Calculated properties

We ran PET-OMAD-S (machine-learned potential) on the (0 0 1) surface of AgNO3 (P21212, no. 18) (20.4 Å thick film) and found that its surface energy σ is 0.21 J m-2.
We ran PET-OMAD-S (machine-learned potential) on the (100) surface of BaPdAlSi2 (I-4m2) (4.3 Å film) and found that its surface energy σ is 0.85 J m-2.
We ran HSE06 on the (1 1 0) surface of TiNb (P4/mmm, no. 123) (9.7 Å thick film) (remark: doubtful: it includes the strain energy of another functional's geometry) and found that its surface energy σ is 2.23 J m-2.
When the (11-20) surface of U2PN2 (P-3m1, no. 164) (3.7 Å thick film) is calculated with LDA (remark: doubtful: it includes the strain energy of another functional's geometry), the surface energy σ is 1.88 J m-2.
We ran r2SCAN on the (1 1 0) surface of Pt4Pd4Bi (I4/mmm, no. 139) (12.0 Å thick film) and found that its surface energy σ is 1.92 J m-2.
We ran HSE06 on the (10-10) surface of ZrPd2Sb (P63/mmc, no. 194) (3.8 Å thick film) (remark: doubtful: it includes the strain energy of another functional's geometry) and found that its surface energy σ is 1.61 J m-2.
When the (1 0 0) surface of BaPt2As2 (I4/mmm, no. 139) (6.7 Å thick film) is calculated with LDA (remark: doubtful: it includes the strain energy of another functional's geometry), the surface energy σ is 1.17 J m-2.
We ran PBEsol on the (1 1 0) surface of Sc2PdCu (P4/mmm, no. 123) (9.2 Å thick film) and found that its surface energy σ is 1.37 J m-2.
We ran r2SCAN on the (1 1 0) surface of W5As4 (I4/m, no. 87) (13.6 Å thick film) and found that its surface energy σ is 1.09 J m-2.
We ran SevenNet-l3i5 (machine-learned potential) on the (100) surface of LaPdMnGe2 (I-4m2) (4.2 Å film) and found that its surface energy σ is 1.04 J m-2.
We ran r2SCAN on the (11-20) surface of Mg2CdZnO4 (P3m1, no. 156) (8.3 Å thick film) and found that its surface energy σ is 1.15 J m-2.
We ran HSE06 on the (10-11) surface of Ru4Ir (R-3m, no. 166) (9.2 Å thick film) (remark: doubtful: it includes the strain energy of another functional's geometry) and found that its surface energy σ is 3.33 J m-2.